{"compound": "Na2TlHoI6", "space_group": "R3", "method": "r2SCAN+rVV10", "m*_DOS (electrons) [m_e]": 3.1, "Nc at 300 K [per cm³]": 1.4e+20, "energy separation between the two lowest conduction bands [eV]": 0.10, "hole effective mass mp* [m_e]": 1.9, "hole density-of-states effective mass [m_e]": 5.1, "effective DOS Nv (T = 300 K) [per cm³]": 2.9e+20}
{"compound": "CsAg3TiSe4", "space_group": "P-43m", "method": "r2SCAN+rVV10", "m*_DOS (electrons) [m_e]": 0.46, "Nc at 300 K [per cm³]": 7.9e+18, "energy separation between the two lowest conduction bands [eV]": 0.33, "hole effective mass mp* [m_e]": 0.82, "hole density-of-states effective mass [m_e]": 2.1, "effective DOS Nv (T = 300 K) [per cm³]": 7.6e+19}
{"compound": "Sr3Ti2VO8", "space_group": "P-3m1", "method": "r2SCAN+U", "m*_DOS (electrons) [m_e]": 0.66, "Nc at 300 K [per cm³]": 1.4e+19, "separation between the lowest conduction band and the next one of the same spin [eV]": 0.19, "hole effective mass mp* [m_e]": 5.0, "hole density-of-states effective mass [m_e]": 10, "effective DOS Nv (T = 300 K) [per cm³]": 7.9e+20}
{"compound": "InCrSbO6", "space_group": "P4_2nm", "method": "r2SCAN+U", "m*_DOS (electrons) [m_e]": 6.3, "Nc at 300 K [per cm³]": 4e+20, "separation between the lowest conduction band and the next one of the same spin [eV]": 0.00, "separation between Ec↑ and Ec↓ [eV]": 1.88, "hole effective mass mp* [m_e]": 3.2, "hole density-of-states effective mass [m_e]": 2.8}
{"compound": "RbSnBr2F", "space_group": "P2_1/m", "method": "r2SCAN+rVV10", "m*_DOS (electrons) [m_e]": 0.68, "Nc at 300 K [per cm³]": 1.4e+19, "energy separation between the two lowest conduction bands [eV]": 0.31, "hole effective mass mp* [m_e]": 1.1, "hole density-of-states effective mass [m_e]": 1.7, "effective DOS Nv (T = 300 K) [per cm³]": 5.6e+19}
{"compound": "NiP2O7", "space_group": "P-1", "method": "r2SCAN+U", "m*_DOS (electrons) [m_e]": 1.4, "Nc at 300 K [per cm³]": 4.2e+19, "energy separation between the two lowest conduction bands [eV]": 0.37, "hole effective mass mp* [m_e]": 8.2, "hole density-of-states effective mass [m_e]": 10, "effective DOS Nv (T = 300 K) [per cm³]": 8.4e+20}
{"compound": "CH2CoO3", "space_group": "R-3", "method": "r2SCAN+U+rVV10", "m*_DOS (electrons) [m_e]": 10, "Nc at 300 K [per cm³]": 8.3e+20, "separation between the lowest conduction band and the next one of the same spin [eV]": 0.01, "separation between Ec↑ and Ec↓ [eV]": 0.04, "hole density-of-states effective mass [m_e]": 22, "effective DOS Nv (T = 300 K) [per cm³]": 2.6e+21}
{"compound": "KRhF6", "space_group": "R-3", "method": "DFT (r2SCAN)", "m*_DOS (electrons) [m_e]": 21, "Nc at 300 K [per cm³]": 2.5e+21, "separation between the lowest conduction band and the next one of the same spin [eV]": 0.00, "hole density-of-states effective mass [m_e]": 29, "effective DOS Nv (T = 300 K) [per cm³]": 3.9e+21, "energy offset ΔE to the next same-spin valence band [eV]": 0.52}